Computed values

PET-MAD gives AgScHf2O6 [P2/m] (temperature: 800) a mean α_L (300–800 K) from uMLIP molecular dynamics of 5.7 ppm/K and a max-to-min spread Δα of the unit-cell axial expansivities between 300 and 800 K in MD simulations using a universal potential of 4.4 ppm/K.
PET-OMat predicts that MnMo2O7 [R-3] (temperature: 800) has a mean α_L (300–800 K) from uMLIP molecular dynamics of 0.7 ppm/K and a max-to-min spread Δα of the unit-cell axial expansivities between 300 and 800 K in MD simulations using a universal potential of 8.1 ppm/K.